Compound & Space group & System & Functional & Remark & Result \\
\hline
(010) NiPtSi$_{2}$ surface & Pmn2$_{1}$ & 16.2 Å film & PBEsol & - & work function 4.94 eV \\
FeB & - & slab cut parallel to the (001) plane, about 7 Å thick & PBEsol & - & work function 5.10 eV \\
Co$_{2}$CeSi$_{2}$ & I4/mmm & - & PBE & doubtful & N(E) within ~0.2 eV of E$_{F}$ 1.181 states/eV per atom \\
zircon (ZrSiO$_{4}$) & - & (110) face, 4.7 Å film & HSE06@PBE & - & ionization potential 9.00 eV \\
ZnMgGe$_{2}$O$_{6}$ & R3 & - & PBE & - & m$_{e}$* 0.27 m_e \\
NiSi & Pmmn & - & r2SCAN & - & N(E) within ~0.4 eV of E$_{F}$ 0.254 states/eV per atom \\
Li4SeS3 & P3m1 & - & r2SCAN+rVV10 & - & mixing enthalpy with respect to P63/mmc LiS and P63/mmc LiSe 9.405 meV/atom \\
Sn$_{2}$Ge$_{2}$Te$_{3}$Se & - & 2D slab & PBEsol & doubtful & electron affinity 3.29 eV \\
ZnMgSiO$_{4}$ & Imma & $\mathrm{In_{Si}}$, 1 in 8 & r2SCAN+rVV10 & - & calculated largest eigenvalue gap in the neighborhood of the Fermi level 3.214 eV; calculated E$_{LUMO}$ − E$_{HOMO}$ 0.000 eV \\
Hf3Si3N8 & R3 & In substituting for Si, 1 in 6 & HSE06@PBE & - & calculated largest eigenvalue gap in the neighborhood of the Fermi level 1.780 eV; calculated E$_{LUMO}$ − E$_{HOMO}$ 1.230 eV; total spin moment m$_{s}$ of the cell 1 μB; maximum atom-resolved spin moment 0.197 μB \\
W$_{3}$S$_{4}$Se$_{2}$ & Cm & 2D slab, 2 layers & PBE+D3(BJ) & - & calculated energy band gap 1.20 eV \\
(11$\bar{2}$0) TiCaO$_{2}$Te surface & P3m1 & 5.5 Å film & PBE & - & calculated lowest direct band-gap energy E$_{dir}$ 0.888 eV \\
TiTaSi4 & Amm2 & (010) surface, 7.1 Å film & r2SCAN+SOC & - & work function 4.76 eV \\
(110) Cu$_{2}$SrSb$_{2}$ surface & P4/nmm & 6.8 Å film & r2SCAN+SOC & - & work function 4.12 eV \\
NbRuO$_{4}$ & Cmmm & - & PBEsol & - & lattice parameter along the a axis 6.485 Å; lattice parameter b 6.587 Å; unit cell dimension c 3.085 Å; ρ 6.501 g/cm3; mean nearest-neighbour (NN) spacing 1.994 Å; shortest interatomic distance 1.988 Å \\
BN & Fmm2 & $\mathrm{v_{B}}^{0}$, 24-atom cell & rev-vdW-DF2 & - & average outward movement of the atoms coordinating the defect site 0.074 Å; largest displacement of a host atom 0.083 Å \\
NbMnP$_{2}$ & P$\bar{3}$m1 & - & MACE-MPA-0 (machine-learned potential) & - & cell volume per atom 14.2 A^3/atom \\
rhombohedral Bi2Se3 & R-3m & sheet, 3 layers & r2SCAN+D3(BJ) & - & ionization potential 5.65 eV \\
Na2Mn3O7 & P-1 & N substituting for O (site 5 of 7), 1 in 14 & r2SCAN & - & total spin moment m$_{s}$ of the cell 17 μB; maximum atom-resolved spin moment 2.847 μB \\
SnSb$_{2}$Te$_{4}$ & R$\bar{3}$m & 2D slab, 2 layers & PBEsol & - & calculated energy band gap 0.32 eV \\
SiGe$_{5}$C$_{6}$ & P31m & $\mathrm{N_{C}}$ (site 2 of 3), 1 in 18 & PBEsol & - & substitution energy 0.40 eV \\
MgCaH$_{4}$ & P2$_{1}$/m & - & HSE06@PBE & - & calculated energy band gap 3.40 eV \\
ordered Hf$_{0.25}$Ti$_{0.75}$N & R$\bar{3}$m & $\mathrm{v_{Ti}}^{0}$ (site 1 of 2), 32-atom cell & PBEsol & - & N(E) within ~0.4 eV of E$_{F}$ 0.337 states/eV per atom \\
(110) ordered Cd$_{0.5}$Hg$_{0.5}$Te surface & Pmc2$_{1}$ & 8.0 Å film & HSE06 & - & electron affinity 3.89 eV \\
NaCuAs & P63/mmc & - & r2SCAN & - & N(E) within ~0.2 eV of E$_{F}$ 0.634 states/eV per atom \\
zinc blende GaAs & F$\bar{4}$3m & $\mathrm{Al_{Ga}}$, 1 in 16 & PET-OMat-S (machine-learned potential) & - & substitution energy -0.29 eV \\
NbRbO$_{3}$ & P4mm & $\mathrm{v_{Rb}}^{0}$, 30-atom cell & PBE & - & average outward movement of the atoms coordinating the defect site 0.078 Å; largest displacement of a host atom 0.159 Å \\
Ni$_{2}$V & - & slab cut parallel to the (010) plane, about 7 Å thick, with Cr for the outermost V & PBE & - & N(E) within ~0.2 eV of E$_{F}$ 1.291 states/eV per atom; electron spin polarization in an energy window around E$_{F}$ -0.46 %; maximum atom-resolved spin moment 2.696 μB \\
PtGeSb$_{2}$Te$_{5}$ & P3m1 & - & rev-vdW-DF2 & - & lattice parameter along the a axis 4.167 Å; unit cell dimension c 16.84 Å \\
SrBaH$_{3}$NO$_{6}$ & P$\bar{6}$ & - & PBE+D3 & - & enthalpy of formation -1.70 eV/atom \\
ordered Sn$_{0.5}$Ge$_{0.5}$O$_{2}$ & Cmmm & $\mathrm{v_{O}}^{0}$ (next to 2 Ge and 1 Sn), 24-atom cell, from the pure elements & PBEsol & - & E$_{f}$ 3.80 eV \\
InGa3Sb4 & Amm2 & neutral Ga interstitial, 32-atom cell & r2SCAN & - & largest displacement of a host atom 0.171 Å \\